Calculated properties

NH₃ adsorbed on C₂H₅-precovered Ru(101̄5) with 5.9 C₂H₅ per nm² (surface cell area 1.35 nm²) was studied in optB88-vdW//rev-vdW-DF2 (remark: the same calculation in rev-vdW-DF2 missed its lab check on clean surfaces; the layer has a lower arrangement that the search missed; the search may have missed a lower arrangement of the layer), where its surface binding energy of the adsorbate, Eb (negative if bound) equals -0.79 eV and its adsorption energy penalty vs. the clean surface (positive = weaker binding) equals 0.54 eV.